Compound & System & Method & Remark & Pseudocubic lattice parameter, shortest axis [angstrom] & b_pc (a_pc ≤ b_pc ≤ c_pc) [angstrom] & Long-axis lattice parameter of the pseudocubic cell [angstrom] \\
\hline
tetragonal (P42/nmc) HfO2 with Gd on 6.25% of the cation sites and compensating vacancies on 1.56% of the O sites & clamped to the polar phase's (001) plane at +1% biaxial strain, in its own lowest orientation, one quasi-random Hf30Gd2O63 cell & GGA-PBEsol & not checked against measurements; the tetragonal cell is distorted, and is tetragonal only on average & 5.086 & 5.173 & 5.299 \\
tetragonal (P42/nmc) ZrO2:Ba with Ba at a cation-site fraction of 3.12% and compensating V_O at an O-site fraction of 1.56% & lattice-matched to the polar phase's (001) plane under +1% biaxial strain, own minimum-energy orientation, cation disorder from a single Zr31BaO63 SQS & LDA & not checked against measurements; the tetragonal cell is distorted, and is tetragonal only on average & 5.036 & 5.067 & 5.284 \\
tetragonal (P42/nmc) ZrO2:Ga with Ga at a cation-site fraction of 6.25% and compensating V_O at an O-site fraction of 1.56% & lattice-matched to the polar phase's (111) plane under +3% biaxial strain, own minimum-energy orientation, cation disorder from a single Zr30Ga2O63 SQS & GGA-PBEsol & not checked against measurements; the tetragonal cell is distorted, and is tetragonal only on average & 5.109 & 5.118 & 5.243 \\
Gd-doped monoclinic ZrO2 (P21/c) with Gd on 6.25% of cation sites and charge-compensating vacancies on 1.56% of O sites & lattice-matched to the polar phase's (001) plane under +3% biaxial strain, own minimum-energy orientation, cation disorder from a single Zr30Gd2O63 SQS & GGA-PBEsol & not checked against measurements & 5.138 & 5.229 & 5.420 \\
tetragonal (P42/nmc) ZrO2 with Si on 9.38% of the cation sites & stress-free, one quasi-random Zr29Si3O64 cell & r2SCAN+rVV10 & not checked against measurements & 5.043 & 5.049 & 5.240 \\
Y,F-codoped monoclinic Hf0.5Zr0.5O2 (P21/c) with Y on 6.25% of cation sites and F on 3.12% of anion sites & fully relaxed Hf15Zr15Y2O62F2 supercell, one special quasi-random structure & HSE & not checked against measurements & 5.168 & 5.198 & 5.332 \\
tetragonal (P42/nmc) ZrO2 with Sr on 3.12% of the cation sites and compensating vacancies on 1.56% of the O sites & clamped to the polar phase's (111) plane at +3% biaxial strain, in its own lowest orientation, one quasi-random Zr31SrO63 cell & r2SCAN+rVV10 & not checked against measurements; the tetragonal cell is distorted, and is tetragonal only on average & 5.166 & 5.176 & 5.246 \\
noncentrosymmetric orthorhombic Pca2₁ polymorph of HfO2 & on a (001) polar-phase template at 0% epitaxial strain, each phase in its own minimum-energy orientation & r2SCAN+rVV10 & not checked against measurements & 5.019 & 5.043 & 5.231 \\
Pca2₁ HfO2 with 3.12% Ba on cation sites, compensated by vacancies on 1.56% of O sites & lattice-matched to the polar phase's (001) plane under -1% biaxial strain, own minimum-energy orientation, cation disorder from a single Hf31BaO63 SQS & r²SCAN & not checked against measurements & 4.983 & 5.119 & 5.216 \\
Ti-doped t-ZrO2 (P42/nmc, 6.25% Ti on cation sites) & fully relaxed Zr30Ti2O64 supercell, one special quasi-random structure & GGA-PBEsol & not checked against measurements & 5.058 & 5.061 & 5.182 \\
tetragonal (P42/nmc) Hf0.5Zr0.5O2 with Bi on 18.8% of the cation sites and compensating vacancies on 4.69% of the O sites & stress-free, one quasi-random Hf13Zr13Bi6O61 cell & GGA-PBEsol & not checked against measurements; the tetragonal cell is distorted, and is tetragonal only on average & 5.161 & 5.166 & 5.191 \\
m-phase HfO2 (P21/c) containing indium at 12.5% and tantalum at 12.5% of all cations & fully relaxed Hf24In4Ta4O64 supercell, one special quasi-random structure & LDA & not checked against measurements & 5.044 & 5.139 & 5.207 \\
antipolar orthorhombic (Pbca) ZrO2 with Al on 3.12% of the cation sites and F on 1.56% of the anion sites & stress-free, one quasi-random Zr31AlO63F cell & r²SCAN & not checked against measurements & 5.038 & 5.092 & 5.261 \\
monoclinic (P21/c) ZrO2 with Y on 12.5% and Ti on 6.25% of cation sites and compensating vacancies on 3.12% of O sites & fully relaxed Zr26Y4Ti2O62 supercell, one special quasi-random structure & r2SCAN+rVV10 & not checked against measurements & 5.167 & 5.243 & 5.282 \\
polar o-Hf0.5Zr0.5O2 with 6.25% of the cations replaced by Ti & lattice-matched to the polar phase's (111) plane under +2% biaxial strain, own minimum-energy orientation, cation disorder from a single Hf15Zr15Ti2O64 SQS & LDA & not checked against measurements & 5.015 & 5.026 & 5.239 \\
tetragonal (P42/nmc) ZrO2:Sc with Sc at a cation-site fraction of 6.25% and compensating V_O at an O-site fraction of 1.56% & lattice-matched to the polar phase's (001) plane under -2% biaxial strain, own minimum-energy orientation, cation disorder from a single Zr30Sc2O63 SQS & GGA-PBEsol & not checked against measurements & 4.949 & 5.100 & 5.141 \\